Formula & System & Method & Remark & Result \\
\hline
heavily beryllium-doped InP (F-43m, 1.2×10²¹ dopant atoms/cm³ on 6.25% of the indium sites) & neutral dopant repeated periodically, cell clamped at the dopant-free r2SCAN+rVV10 lattice, SO coupling ignored & DFT-r2SCAN & not checked against measurements & VBM shift upon doping, with host-core alignment 0.064 eV; VBM spectral weight 96 %; Be contribution to the valence band maximum 0.7 %; ΔE$_C$ on doping (host-core aligned) 0.089 eV; retained spectral weight at the conduction band minimum (CBM) 99 %; CBM weight on Be 1.4 % \\
InGaZnO$_4$ (amorphous, low density, 5.24 g/cm³) & O atom (bonded to 1 In and 2 Ga; 2.79 Å from the defect) at an O vacancy (charge +2; the missing O was bonded to 2 Ga and 1 Zn; nearest metals Zn at 2.8 Å, Ga at 3.0 Å, Ga at 3.1 Å, Ga at 3.1 Å and Zn at 3.1 Å) & LAK on r²SCAN geometries & such values missed their lab check; a learned potential made the glass; includes a lasting rearrangement of the glass & C_Q(¹⁷O) 5.36 MHz \\